When (001)-oriented polar orthorhombic ZrO₂ (space group Pca2_1) between short-circuited titanium-terminated TiN(111) electrodes (8 cation planes thick, rock-salt TiN strained to fit the film, abrupt single-domain model, polarization counted from cubic fluorite, with 1/2 H added for each outermost cation at its top interface) is calculated with LDA on r²SCAN+rVV10 geometries (remark: not checked against measurements; a band edge is near the Fermi level in r2SCAN+rVV10, so carriers may spill into the film; electrons in the film probably pin an interface's barrier), the difference between the polarities in the two interfaces' mean electron barrier (polarized up minus down) is 0.20 eV.
We ran HSE06-D3(BJ)//r²SCAN+rVV10 on the reaction Zn(tfac)2* → Zn vacancy + Zn(tfac)2(g) (tfac = trifluoroacetylacetonate) at a top Zn atom (originally bonded to 5 F) on (110) ZnF₂ surface (surface unit cell of 1.65 nm²) (remark: not checked against measurements; a state may be metastable) and found that its desorption energy of the etch product is 2.25 eV.
When gaseous CrO3 (name: chromium trioxide) is calculated with CCSD(T)//ωB97X-D3(BJ) (remark: a large triples correction; spin-contaminated), the adiabatic electron affinity is 3.56 eV.
We ran optB88-vdW//rev-vdW-DF2 on NH2 adsorbed on Ru(10-15) precovered with 1.2 dmpd per nm² (1.69 nm² cell, dmpd: 2,4-dimethylpentadienyl) (remark: the same calculation in rev-vdW-DF2 missed its lab check on clean surfaces; the clean surface's cell may differ in width) and found that its change in adsorption energy from the clean surface (positive if weaker) is 0.16 eV.
When polar orthorhombic HfO₂ (space group 29) with cation-site Er at 6.25% and compensating O vacancies on 1.56% of the O sublattice (film orientation (111), biaxial strain +2%, one Hf₃₀Er₂O₆₃ SQS, switching path: uniform, polar ↔ spacer layer swap) is calculated with PBEsol (remark: the same calculation in r2SCAN+rVV10 missed its lab check; another path to the same state is lower; real films switch at far lower fields), the intrinsic coercive field from the path's steepest slope (forward) is 15.9 MV/cm and the intrinsic coercive field from the path's steepest slope (backward) is 13.2 MV/cm.
We ran RPBE on rescaled r²SCAN geometries on a Sᵢ center in tetragonal Ru₂Al₃ (I4/mmm, no. 139) (ground-state configuration, S adjacent to 2 Al and 4 Ru, S₂ gas as the S reservoir) (remark: not checked against measurements) and found that its solution energy (without zero-point energy) is 1.74 eV and its solution energy (with zero-point energy from r2SCAN) is 1.80 eV.
When gaseous BBr3(CO) (name: tribromo(carbonyl)boron) is calculated with G0W0@ωB97X-D3(BJ)//ωB97X-D3(BJ), the binding energy of occupied level 1 (counted from the highest, with levels of like energy grouped) is 10.2 eV, the binding energy of occupied level 2 (counted from the highest, with levels of like energy grouped) is 10.7 eV, the binding energy of occupied level 3 (counted from the highest, with levels of like energy grouped) is 11.0 eV, the binding energy of occupied level 4 (counted from the highest, with levels of like energy grouped) is 11.3 eV, the binding energy of occupied level 5 (counted from the highest, with levels of like energy grouped) is 13.7 eV and the binding energy of occupied level 6 (counted from the highest, with levels of like energy grouped) is 15.1 eV.
When S on O's site in HfZrO4 (Pc) (polar orthorhombic phase, Hf and Zr in alternate (001) planes, charge +3, spin 1/2, on the O site with 2 Hf and 1 Zr at a mean 2.11 Å, about C1 symmetry, nucleus: O with 1 S at 1.64 Å, 2 Hf at 2.22 to 2.31 Å and 1 Zr at 2.53 Å, 1.64 Å from the atom with the most spin) is calculated with DD-PBE0 on HSE06 geometries (remark: this charge is never the stable one), the isotropic ¹⁷O hyperfine coupling a is -7.97 MHz, the axial ¹⁷O hyperfine coupling b (A∥ = a + 2b) is -9.87 MHz, the quadrupole coupling eQVzz/h of ¹⁷O is -9.77 MHz and the net spin on the atom (in its Voronoi cell) is 0.049 electrons.
When Ga_Si–As_Si in quartz (silicon dioxide) (P3₂21, no. 154) (most favourable atomic arrangement for each defect charge) is calculated with HSE06 (remark: the pair may not be bound; its two charges lie on unlike sites or axes; not checked against measurements), the transition level above the valence band top at a hydrostatic volume change of -1.5% (0/-2) is 5.435 eV, the transition level above the valence band top at a hydrostatic volume change of +1.5% (0/-2) is 5.372 eV, the transition level above the valence band top at -2% biaxial strain in the (001) plane (0/-2) is 5.452 eV, the transition level above the valence band top at +2% biaxial strain in the (001) plane (0/-2) is 5.349 eV, the transition level above the valence band top at -1% strain under uniaxial stress along [100] in the most favourable orientation (0/-2) is 5.415 eV and the transition level above the valence band top at +1% strain under uniaxial stress along [100] in the most favourable orientation (0/-2) is 5.385 eV.
When a C atom (bonded to 3 H and N; C-N 1.47 Å; one of 2 alike) of intact adsorbed Zr(NMe2)4 on Si(100)-(2×1), with one F on each dimer atom (coverage 0.85 per nm²) is calculated with PBEsol ΔSCF on r²SCAN+rVV10 geometries (remark: not checked against measurements; at best metastable, as a reacted form is lower), the core-level C 1s binding-energy shift (relative to C bonded to 3 H and N in gaseous Zr(NMe2)4, a mean over 8 such atoms) is 0.54 eV.
When an O atom (bonded to 3 Ga at 1.87 to 2.04 Å) in amorphous indium-gallium oxide (1:2 In:Ga) (sample 4, generated by quenching, no defect introduced) is calculated with HSE06 on r²SCAN geometries (remark: such values missed their lab check; a learned potential made the glass), the quadrupole coupling C_Q of ¹⁷O is 6.23 MHz.
When the reaction O-H* + O-Mg(C5H5)* → (O)2Mg* + CpH (later ligand exchange; following O-H* + MgCp2 → O-Mg(C5H5)* + CpH; the grafted Mg is bonded to two O and one OH of the surface) on hydroxylated monoclinic HfO₂(001), with 7.6 bridging OH per nm² (1.06 nm² surface cell) is calculated with r²SCAN+rVV10 (remark: this method missed its lab check on barriers), the activation barrier is 1.38 eV and the reverse barrier (from the adsorbed products) is 0.21 eV.